Simulation summary

| Formula | Symmetry | System | Method | Remark | Result |
|---|---|---|---|---|---|
| near-interface Zn_Hf in an a-HfO2/a-In3GaZn2O8 stack | - | 0.1 Å from interface 1 in a-In3GaZn2O8, coordinated by 6 O | HSE06 | one site in one model | total spin moment in charge state 0 0.00 μ_B; length of the shortest bond formed by the Zn atom, with O, charge state 0 1.991 Å; IAO atomic charge of Zn for the defect in charge state 0 1.52 e |
| C | Fd-3m | Al on C's site next to Mg on C's site, charge 0, spin 1/2, about Cs symmetry | r2SCAN on HSE06 geometries | - | sum of Al atomic spin populations 0.03 electrons; sum of C atomic spin populations 0.96 electrons; sum of Mg atomic spin populations 0.01 electrons |
| Nb(110) (clean surface) | - | ordered monolayer of the amine C4H11N (R-NH2 → RNH2*, R = butyl), coverage 4.34 molecules nm⁻², 1 per surface cell | rev-vdW-DF2 | this kind of calculation missed its lab check; such changes were mostly too negative | work function change upon coating -2.48 eV |
| one additional B atom incorporated in an amorphous W2N matrix | - | in one cell, at the most stable site, with nearby atoms W 2.23, W 2.23, W 2.24, W 2.25, W 2.29, W 2.36, W 2.53 Å away | r²SCAN | a learned potential made the glass | boron vibrational wavenumber in the fixed host (lowest of three modes) 501 cm⁻¹; frequency of the second-lowest of the three boron vibrational modes with the host held fixed 626 cm⁻¹; highest of the three normal-mode frequencies of boron in a rigid host 657 cm⁻¹ |
| rutile MgF2 | P4_2/mnm | Ir on the Mg site | r²SCAN | - | d_min(Ir–F), q = -1 2.15 Å; displacement of Ir from the lattice site in charge state -1 0.01 Å; d_min(Ir–F), q = -2 2.01 Å; displacement of Ir from the lattice site in charge state -2 0.97 Å; d_min(Ir–F), q = -3 2.07 Å; displacement of Ir from the lattice site in charge state -3 1.03 Å |
| bare tetragonal SrTiO3(001), SrO-ended | - | ordered monolayer of the amine C12H27N (R-NH2 → RNH2*, R = dodecyl) | rev-vdW-DF2 | not checked against measurements; a small difference, which magnifies errors | grafting energy per additional molecule between grafting densities of 3.30 and 4.95 nm⁻² (negative = favourable) -1.7 eV |
| adsorbed CH4 on Al-terminated Al3Ta(110) carrying 17.9 pre-adsorbed Ta per nm² | - | A = 1.4 nm² | optB88-vdW//rev-vdW-DF2 | the same calculation in rev-vdW-DF2 missed its lab check on clean surfaces; it binds differently on the clean surface | ΔΔE_ads vs. clean surface (positive = weaker binding) -0.14 eV |
| amorphous-phase HfSiO4 | - | reaction Hf-O + HBr → Hf-Br + H-O of one molecule with one Hf-O bond, representative Hf–O bond of 2.11 Å, attacked Hf 6-coordinated by O, leaving O bonded to 1 Si and 2 Hf at 92° and 135° to the bond, reactant complex with the molecule alongside | r2SCAN+rVV10 | a learned potential made the glass | distance of the departing oxygen atom from the attacked hafnium atom 2.11 Å; Hf–Br_mol distance at the attacked Hf 3.15 Å; separation of the migrating hydrogen from the molecule-derived bromine 1.42 Å; distance between the leaving O and the transferred H 2.52 Å |
| MeOH adsorbed on α-cristobalite SiO2(101) with 4.9 OCH3 per nm² | - | coverage 0.61 per nm², intact | r2SCAN+rVV10 | distant slab atoms move, so it may depend on the cell's size | E_def(surface) 0.07 eV; adsorbate strain energy (distortion/interaction analysis) 0.00 eV; interaction energy of the deformed adsorbate and surface -0.57 eV; nonlocal correlation contribution to the adsorption energy (dispersion) -0.20 eV; ΔE_ZPE on adsorption 0.05 eV; maximum harmonic frequency of the adsorbate 3735 cm⁻¹ |
| the reactant complex of the gas-phase protolysis Pt(CH3)(OH)(CO)2 + H2O → Pt(OH)2(CO)2 + CH4 | - | singlet | ωB97M-V//ωB97X-D3(BJ) | not checked against measurements | ΔH(298 K) relative to separated reactants -33.8 kJ/mol |
| amorphous Ga-Zn oxide (Ga:Zn = 1:2) | - | O atom (of a hydroxyl; neighbours Ga at 1.87 Å (which has 4 O), Zn at 2.03 Å (4 O); H at 0.976 Å; 0.98 Å from the defect) at interstitial H (charge -1; as a hydroxyl; nearest metals Ga at 2.3 Å, Zn at 2.4 Å, Ga at 2.6 Å, Ga at 2.7 Å and Zn at 2.8 Å) | LAK on r2SCAN geometries | such values missed their lab check; a learned potential made the glass; it may ionize in a larger cell; metals trap two of the electrons, and in HSE06 such forms are almost never as stable as charge +1 | oxygen-17 quadrupolar coupling C_Q 6.85 MHz; quadrupolar asymmetry parameter η_Q 0.66 |
| α-In2Se3-type monolayer of Ga2S2Se (S-Ga-S-Ga-Se from the bottom) | - | relaxed starting from the polar arrangement, bottom metal 4-fold, top metal 6-fold coordinated | LDA | not checked against measurements | valence band edge referenced to the upper vacuum level -6.127 eV; conduction band edge E_c relative to the vacuum level on the upper side -5.197 eV |